Simulation summary

amorphous HfO₂ surface bearing 6.7 OH groups per nm², reaction O-H* + Hf(NMe2)4 → O-Hf(NMe2)3* + HNMe2 (Hf(NMe2)4 = tetrakis(dimethylamido)hafnium) at a full inhibitor layer of 1,2,4-triazole (bound by triazole + OH* → C2H2N3* + H2O; 4.2 per nm²), less one molecule per cell,, lateral cell area 1.19 nm², under 10 Pa of gas; transition-state theory on HSE06-D3(BJ)//r2SCAN+rVV10 (remark: not checked against measurements; one patch of a glass that a learned potential made; the top may be a constrained point on the way into the layer; with estimated vibrations); Arrhenius activation energy of the reaction from the adsorbed state (250 °C): 0.71 eV; log10 of the rate constant of the reaction from the adsorbed state in s⁻¹ (250 °C): 6.3
methylated amorphous SiO₂ with 2.8 Si-CH₃/nm² and 1.4 OH/nm² (model of SiOCH), reaction C4H11O3Si* + H2 → Si(nBu)(OH)3 + H* at a full inhibitor layer of butyltrihydroxysilane (bound by Si(nBu)(OH)3 → SiC4H11O3* + H*; 2.8 per nm²), lateral cell area 1.45 nm², under 10 Pa of gas; transition-state theory on optB88-vdW//r2SCAN+rVV10 (remark: r2SCAN+rVV10 missed its lab check on layers' densities and losses; one patch of a glass that a learned potential made; the slab may have a lower form); Arrhenius activation energy of the reaction from the adsorbed state (250 °C): 2.63 eV; log10 of the rate constant of the reaction from the adsorbed state in s⁻¹ (250 °C): -15.3; log10 of the reverse rate constant in s⁻¹ (250 °C): 2.0; Arrhenius activation energy of desorption of the gaseous product (250 °C): 0.98 eV; log10 of the rate constant of desorption of the gaseous product in s⁻¹ (250 °C): 9.1; log10 of the reaction probability per collision (250 °C): -27.4
hydroxylated rutile SnO₂ (110) slab with 4.7 terminal OH/nm² and 4.7 bridging OH/nm², reaction O-H* + RuCp2 → O-Ru(C5H5)* + CpH (RuCp2 = bis(cyclopentadienyl)ruthenium), lateral cell area 1.29 nm², under 10 Pa of gas; transition-state theory on r2SCAN+rVV10 (remark: this method missed its lab check on sticking probabilities; an electron probably moves on adsorption; other bonds change too; sensitive to the slab's thickness); Arrhenius activation energy of the reaction from the adsorbed state (250 °C): 1.69 eV; log10 of the prefactor of the reaction from the adsorbed state in s⁻¹ (250 °C): 12.5; log10 of the rate constant of the reaction from the adsorbed state in s⁻¹ (250 °C): -3.9
clean Cu(111) surface, reaction C3H7O* + H2 → iPrOH + H* at a full inhibitor layer of isopropanol (bound by iPrOH → C3H7O* + ½ H2; 3.4 per nm²), lateral cell area 1.48 nm², under 10 Pa of gas; transition-state theory on rev-vdW-DF2//r2SCAN+rVV10 (remark: r2SCAN+rVV10 missed its lab check on layers' densities and losses); Arrhenius activation energy of the reaction from the adsorbed state (250 °C): 0.49 eV; log10 of the rate constant of the reaction from the adsorbed state in s⁻¹ (250 °C): 6.4; log10 of the reverse rate constant in s⁻¹ (250 °C): 5.9; Arrhenius activation energy of desorption of the gaseous product (250 °C): 0.38 eV; log10 of the rate constant of desorption of the gaseous product in s⁻¹ (250 °C): 12.4; log10 of the reaction probability per collision (250 °C): -7.2
OH-terminated wurtzite ZnO(0001) with a bridging hydroxyl density of 5.6 nm⁻², reaction [C6H6N]* + MoCl5 → Cl* + [C6H6N]MoCl4 at a full inhibitor layer of aniline (bound by aniline + OH* → C6H6N* + H2O; 4.9 per nm²), less one molecule per cell,, lateral cell area 1.44 nm², under 10 Pa of gas; transition-state theory on rev-vdW-DF2//r2SCAN+rVV10 (remark: not checked against measurements; from a constrained structure, not a true saddle; the adsorbed precursor is ionized, so this holds only at about one per cell; the polar slab has an unscreened field; the reference layer relaxed to a lower form; with estimated vibrations); Arrhenius activation energy of the reaction from the adsorbed state (400 °C): 1.79 eV; log10 of the rate constant of the reaction from the adsorbed state in s⁻¹ (400 °C): -1.3
native oxide of molybdenum, modeled as amorphous MoO₃ with 4.1 OH per nm², reaction C4H10O3P* + H2 → BuPO3H2 + H* at a full inhibitor layer of butylphosphonic acid (bound by BuPO3H2 + OH* → PC4H10O3* + H2O; 3.4 per nm²), lateral cell area 1.46 nm², under 10 Pa of gas; transition-state theory on r2SCAN+rVV10 (remark: this method missed its lab check on layers' densities and losses; an upper limit; from a constrained structure, not a true saddle; one patch of a glass that a learned potential made; the reference surface relaxed to a lower form; with estimated vibrations); Arrhenius activation energy of the reaction from the adsorbed state (250 °C): 1.41 eV; log10 of the prefactor of the reaction from the adsorbed state in s⁻¹ (250 °C): 11.6; log10 of the rate constant of the reaction from the adsorbed state in s⁻¹ (250 °C): -1.9; log10 of the reaction probability per collision (250 °C): -15.2
clean Ru(0001) surface, reaction CoCp2 → C10H9Co* + H* (by C-H scission; CoCp2 = bis(cyclopentadienyl)cobalt) at a full inhibitor layer of aniline (bound by aniline → C6H6N* + ½ H2; 1.9 per nm²), less one molecule per cell,, lateral cell area 1.57 nm², under 10 Pa of gas; transition-state theory on r2SCAN+rVV10 (remark: not checked against measurements; with estimated vibrations); Arrhenius activation energy of the reaction from the adsorbed state (250 °C): 0.33 eV; log10 of the prefactor of the reaction from the adsorbed state in s⁻¹ (250 °C): 13.1; log10 of the rate constant of the reaction from the adsorbed state in s⁻¹ (250 °C): 9.9; log10 of the reverse rate constant in s⁻¹ (250 °C): 5.3; log10 of the reaction probability per collision (250 °C): 0.0
clean W(110) surface, reaction Hf(NEtMe)4 → C12H31HfN4* + H* (by C-H scission; Hf(NEtMe)4 = tetrakis(ethylmethylamido)hafnium) at a full inhibitor layer of butanethiol (bound by BuSH → C4H9S* + ½ H2; 6.1 per nm²), lateral cell area 1.48 nm², under 10 Pa of gas; transition-state theory on rev-vdW-DF2//r2SCAN+rVV10 (remark: not checked against measurements; from a constrained structure, not a true saddle; with estimated vibrations); Arrhenius activation energy of the reaction from the adsorbed state (250 °C): 6.44 eV; log10 of the rate constant of the reaction from the adsorbed state in s⁻¹ (250 °C): -52.7; log10 of the reaction probability per collision (250 °C): -69.3
wz-CoO(0001) with 5.7 bridging OH nm⁻², as a model of the native oxide on cobalt, reaction C2H5O* + H2 → EtOH + H* at a full inhibitor layer of ethanol (bound by EtOH + OH* → C2H5O* + H2O; 5.7 per nm²), lateral cell area 1.40 nm², under 10 Pa of gas; transition-state theory on r2SCAN+rVV10 (remark: this method missed its lab check on layers' densities and losses; includes a rearrangement of the surface; the reference surface relaxed to a lower form); Arrhenius activation energy of the reaction from the adsorbed state (250 °C): 0.55 eV; log10 of the prefactor of the reaction from the adsorbed state in s⁻¹ (250 °C): 11.3; log10 of the rate constant of the reaction from the adsorbed state in s⁻¹ (250 °C): 6.1
clean Mo(110) surface, reaction Mo(CO)6 → Mo(CO)5* + CO* at a full inhibitor layer of hexanethiol (bound by HexSH → C6H13S* + ½ H2; 5.9 per nm²), lateral cell area 1.54 nm², under 10 Pa of gas; transition-state theory on optB88-vdW//r2SCAN+rVV10 (remark: not checked against measurements; a structure isn't fully relaxed; from a constrained structure, not a true saddle; the inhibitors move aside, over an unknown barrier; the top may be a constrained point on the way into the layer; with estimated vibrations); Arrhenius activation energy of the reaction from the adsorbed state (250 °C): 5.37 eV; log10 of the rate constant of the reaction from the adsorbed state in s⁻¹ (250 °C): -39.6; log10 of the reaction probability per collision (250 °C): -52.5
Si(100)(2×1) saturated with one NH₂/H pair per dimer (all NH₂ on one side of the row), reaction N-H* + MoCl5 → N-MoCl4* + HCl, lateral cell area 1.18 nm², under 10 Pa of gas; transition-state theory on optB88-vdW//r2SCAN+rVV10 (remark: r2SCAN+rVV10 missed its lab check on sticking probabilities; a higher saddle may lie on the way; includes a rearrangement of the surface; the adsorbed molecule has a nearly broken bond; the saddle covers only part of the step; the saddle may be that of another motion); Arrhenius activation energy of the reaction from the adsorbed state (250 °C): 0.41 eV; log10 of the rate constant of the reaction from the adsorbed state in s⁻¹ (250 °C): 7.6
clean TiN (100) facet, reaction RuCpEt(CO)2 → Ru(C5H5)(CO)2* + Et* (RuCpEt(CO)2 = dicarbonyl(cyclopentadienyl)(ethyl)ruthenium) at a full inhibitor layer of acetylacetone (enol) (bound by Hacac → C5H7O2* + ½ H2; 3.4 per nm²), less one molecule per cell,, lateral cell area 1.78 nm², under 10 Pa of gas; transition-state theory on rev-vdW-DF2//r2SCAN+rVV10 (remark: not checked against measurements; its electronic state is in doubt; with estimated vibrations); Arrhenius activation energy of the reaction from the adsorbed state (250 °C): 1.20 eV; log10 of the rate constant of the reaction from the adsorbed state in s⁻¹ (250 °C): 2.2; log10 of the reverse rate constant in s⁻¹ (250 °C): 0.8; log10 of the forward rate per site in s⁻¹, ignoring the reverse reaction (250 °C): -9.5
clean Co(0001) surface, reaction Mo(PhEt)2 → C16H19Mo* + H* (by C-H scission; Mo(PhEt)2 = bis(ethylbenzene)molybdenum), lateral cell area 1.47 nm², under 10 Pa of gas; transition-state theory on r2SCAN+rVV10 (remark: this method missed its lab check on sticking probabilities; a higher saddle may lie on the way; a lower path may exist; the adsorbed molecule has a nearly broken bond; with estimated vibrations); Arrhenius activation energy of the reaction from the adsorbed state (250 °C): 0.30 eV; log10 of the prefactor of the reaction from the adsorbed state in s⁻¹ (250 °C): 12.2; log10 of the rate constant of the reaction from the adsorbed state in s⁻¹ (250 °C): 9.3
bare Si₀.₅Ge₀.₅(100) in the p(2×2) buckled-dimer reconstruction, reaction Si3H8 → SiH(SiH3)2* + H*, lateral cell area 1.22 nm², under 10 Pa of gas; transition-state theory on r2SCAN+rVV10 (remark: this method missed its lab check on sticking probabilities; a lower path may exist; one random arrangement of the alloy); Arrhenius activation energy of the reaction from the adsorbed state (250 °C): 0.16 eV; log10 of the prefactor of the reaction from the adsorbed state in s⁻¹ (250 °C): 11.6; log10 of the rate constant of the reaction from the adsorbed state in s⁻¹ (250 °C): 10.1; log10 of the reverse rate constant in s⁻¹ (250 °C): -5.4; log10 of the reaction probability per collision (250 °C): -0.5
amorphous Si3N4 with 4.3 NH2 and 4.3 NH per nm², reaction [C8H17O3P]H* + Hf(NMe2)4 → [C8H17O3P]Hf(NMe2)3* + HNMe2 (Hf(NMe2)4 = tetrakis(dimethylamido)hafnium) at a full inhibitor layer of octylphosphonic acid (bound by OctPO3H2 + NH2* → PC8H18O3* + NH3; 4.3 per nm²), less one molecule per cell,, 1.16 nm² cell, gas at 10 Pa; transition-state theory on r2SCAN+rVV10 (remark: not checked against measurements; from a constrained structure, not a true saddle; its edge-sharing tetrahedra may be unusually reactive; one patch of a glass that a learned potential made; the reference layer relaxed to a lower form; the slab has a lower form; with estimated vibrations); Arrhenius activation energy of the reaction from the adsorbed state (250 °C): 1.02 eV; log10 of the prefactor of the reaction from the adsorbed state in s⁻¹ (250 °C): 8.6; log10 of the rate constant of the reaction from the adsorbed state in s⁻¹ (250 °C): -1.2; log10 of the reverse rate constant in s⁻¹ (250 °C): 3.7; log10 of the reaction probability per collision (250 °C): -15.0
amorphous Al2O3 with 7.2 OH per nm², reaction O-H* + ZnEt2 → O-ZnEt* + C2H6 (ZnEt2 = diethylzinc) at a full inhibitor layer of aniline (bound by aniline + OH* → C6H6N* + H2O; 4.5 per nm²), less one molecule per cell,, 1.11 nm² cell, gas at 10 Pa; transition-state theory on optB88-vdW//r2SCAN+rVV10 (remark: not checked against measurements; crowded by its periodic images; one patch of a glass that a learned potential made; the slab has a lower form; with estimated vibrations); Arrhenius activation energy of the reaction from the adsorbed state (250 °C): 0.89 eV; log10 of the rate constant of the reaction from the adsorbed state in s⁻¹ (250 °C): 2.3
AlN(0001), with NH2 on three in four of the top Al atoms and NH3 on the rest, carrying the product of N-H* + Ru(EtCp)(NC4H4) → N-Ru(EtCp)* + pyrrole, reaction Ru(EtCp)* + H2 → RuH(EtCp)* + H* (with that H on an atom that held the fragment), lateral cell area 1.00 nm², under 10 Pa of gas; transition-state theory on optB88-vdW//r2SCAN+rVV10 (remark: not checked against measurements; the polar slab has an unscreened field; the precursor's own reaction is doubtful); Arrhenius activation energy of the reaction from the adsorbed state (250 °C): 1.01 eV; log10 of the rate constant of the reaction from the adsorbed state in s⁻¹ (250 °C): 0.5; log10 of the reverse rate constant in s⁻¹ (250 °C): 6.1; log10 of the forward rate per site in s⁻¹, ignoring the reverse reaction (250 °C): -6.7
bare TiC(100), reaction Ru(dmbd)(CO)3 → Ru(dmbd)(CO)2* + CO* (Ru(dmbd)(CO)3 = tricarbonyl(2,3-dimethylbutadiene)ruthenium), 1.21 nm² cell, gas at 10 Pa; transition-state theory on optB88-vdW//r2SCAN+rVV10 (remark: r2SCAN+rVV10 missed its lab check on sticking probabilities); Arrhenius activation energy of the reaction from the adsorbed state (250 °C): 0.92 eV; log10 of the rate constant of the reaction from the adsorbed state in s⁻¹ (250 °C): 5.4; log10 of the reverse rate constant in s⁻¹ (250 °C): 1.6; log10 of the forward rate per site in s⁻¹, ignoring the reverse reaction (250 °C): 4.0
hydroxylated monoclinic ZrO2(-111), with 4.5 bridging OH per nm², carrying the product of O-H* + Ru(cymene)(chd) → O-Ru(cymene)(chd·H)*, reaction Ru(cymene)(chd·H)* + H2 → RuH(cymene)(chd·H)* + H* (with that H on an atom that held the fragment), lateral cell area 1.33 nm², under 10 Pa of gas; transition-state theory on optB88-vdW//r2SCAN+rVV10 (remark: not checked against measurements; a lower path may exist; with estimated vibrations); Arrhenius activation energy of the reaction from the adsorbed state (250 °C): 0.77 eV; log10 of the rate constant of the reaction from the adsorbed state in s⁻¹ (250 °C): 5.2; log10 of the reverse rate constant in s⁻¹ (250 °C): 7.7; log10 of the forward rate per site in s⁻¹, ignoring the reverse reaction (250 °C): -3.6